TASK on r2SCAN+rVV10 geometries gives a Pca2_1 Hf0.5Zr0.5O2(111) ferroelectric capacitor with Pt(111) electrodes under short-circuit boundary conditions (6 cation planes thick, ordered alloy, fcc Pt strained to fit the film, abrupt single-domain model, polarization counted from cubic fluorite, with Al in place of all the outermost cations and 1/2 O removed for each outermost cation at its top interface, polarized toward the top interface) (remark: not checked against measurements; an electrode reconstructed; an electrode reconstructed in the reference capacitor) a ΔΦBn (top interface, vs. stoichiometric interface) of 0.57 eV. PBEsol on r2SCAN+rVV10 geometries predicts that a ferroelectric Pca2_1 Hf0.5Zr0.5O2(001) film sandwiched between Mo(110) electrodes under short-circuit conditions (8 cation planes thick, ordered alloy, bcc Mo strained to fit the film, single domain, polarization counted from cubic fluorite, with Si in place of all the outermost cations at its top interface, polarized away from the top interface) (remark: not checked against measurements) has a ΔΦBn (top interface, vs. stoichiometric interface) of 0.12 eV. RPBE on r2SCAN+rVV10 geometries predicts that a ferroelectric Pca2_1 Hf0.5Zr0.5O2(001) film sandwiched between W(110) electrodes under short-circuit conditions (8 cation planes thick, ordered alloy, bcc W strained to fit the film, single domain, polarization counted from cubic fluorite, with Si in place of all the outermost cations at its top interface, polarized away from the top interface) (remark: not checked against measurements; an interface reacted) has a ΔΦBn (top interface, vs. stoichiometric interface) of 0.29 eV. r2SCAN+rVV10 gives a shorted capacitor of polar (Pca21) HfO2 (001) between Ti-ended TiN(111) electrodes (8 cation planes thick, rock-salt TiN strained to fit the film, abrupt single-domain model, polarization counted from cubic fluorite, with 1/2 O removed for each outermost cation at its top interface, polarized away from the top interface) (remark: not checked against measurements) a ΔΦBn (top interface, vs. stoichiometric interface) of 0.11 eV.